We ran r²SCAN on Sr3CaMg2Se6 (space group C2) and found that its ΔH_f is -2.0 eV/atom.

When BGaAl3As5 (space group Imm2) is calculated with r²SCAN+rVV10, the V/N is 21 A^3/atom.

We ran HSE06 on tantalum monohydride (space group Cccm) and found that its electronic density of states near the Fermi level (within about 0.2 eV) is 0.184 states/eV per atom and its avg. Fermi velocity v_F is 7.973 10⁵ m/s.

When AuCuGa2O4 (space group P-6m2) is calculated with PBEsol (remark: doubtful: the gap is so narrow that the bands may be inverted), the electron band mass is 0.43 m_e.

When KCdSbBr3Cl3 (space group P1) is calculated with PBEsol, the ⟨ε_∞⟩ is 3.626 and the mean long-wavelength refractive index is 1.904.

When MgCd2Sn2Se5 (space group R3m) is calculated with vdW-DF (remark: doubtful: the gap is so narrow that the bands may be crossed or inverted), the computed minimum direct band gap is 0.541 eV.

We ran r²SCAN0 on Ga2SiSe (space group I-42d) and found that its computed minimum direct band gap is 2.724 eV.

We ran HSE06 on ordered Cd0.5Mg0.5Se0.25Te0.75 (space group P3m1) and found that its computed band gap is 2.0 eV.

We ran PET-OMat-S (machine-learned potential) on Ti2WIn (space group P4/mmm) and found that its V/N is 18 A^3/atom.

We ran r²SCAN on Sc2InYN4 (space group P4mm) and found that its harmonic mean of the directional hole effective masses is 0.415 m_e.

We ran HSE06 on Ti3VNiZn (space group Imm2) (remark: doubtful: it relaxed to a cell whose proportions differ from the given one's by over 8%) and found that its computed band gap is 0.0 eV.

When Ni4GaGe3 (space group Im-3m) is calculated with PET-OMat-S (machine-learned potential), the bulk modulus B is 130 GPa.

When TaNbMo3 (space group R3m) is calculated with MACE-MPA-0 (machine-learned potential), the ΔH_f is -0.1 eV/atom.

When Ca2Y2AgAuSe2Te4 (space group Amm2) is calculated with HSE06, the computed band gap is 1.5 eV.

We ran r²SCAN+D3(BJ) on BaSr3Te2Br4 (space group Pm) and found that its harmonic mean of the directional hole effective masses is 0.811 m_e, its max. Γ phonon freq. (computed cell) is 155.2 cm^-1 and its ΔH_mix relative to Sr2TeBr2 (R-3m) and Ba2TeBr2 (R-3m) is 4.083 meV per atom.

When AcKSe2 (space group R-3m) (at the lattice parameters of AcTlSe2) is calculated with HSE06+BSE, the binding energy E_b of the lowest-energy direct exciton is 0.480 eV, the energy of the lowest optically active exciton is 3.083 eV and the refractive index at 589 nm including excitonic effects is 2.505.